| formula | case | theory | remark | result |
|---|---|---|---|---|
| dried amorphous SiO2, with strained, exposed Si and 1.4 free OH per nm² | surface Si atom (bonded to 3 O, and to F of the adsorbate; 1.7 Å below the adsorbate-free surface's top heavy atom) beside reacted NF3 (split into FNO (with O from the slab, with no bond to the surface) and 2 × F (on Si)), coverage 0.69 per nm² | PBEsol ΔSCF on r2SCAN+rVV10 geometries | its lab check passed, but had no case like this; one small patch, and a learned potential made the glass; the surface is metastable, as it has a lower form; other products may be lower | BE(Si 2p3/2) relative to E<sub>vac</sub> of the surface prior to adsorption (single-line experimental calibration) 109.21 eV; binding energy offset of the silicon 2p3/2 photoemission peak from the substrate's own peak 0.64 eV |
| the hcp Ru(0001) / 7 atomic planes of Ta-terminated rock-salt TaN(111) / 3 atomic planes of hcp Ru(0001) / fcc Cu(111) junction | listed from the bottom up, matched at 12:9:12:13 surface cells, strained by up to 1.4%, each crystal's close-packed rows turned from the last one's by 30° then 30° then 16° | r2SCAN | an idealized interface; a lower structure may exist | net Bader charge of the lower Ru normalized to interface area -5.7 e/nm²; Bader charge per area on the TaN (positive = electron deficit) 11.3 e/nm²; Bader charge transfer per unit area, Ru (positive when the Ru donates electrons) -5.8 e/nm²; net Bader charge of the upper Cu normalised to interface area 0.2 e/nm² |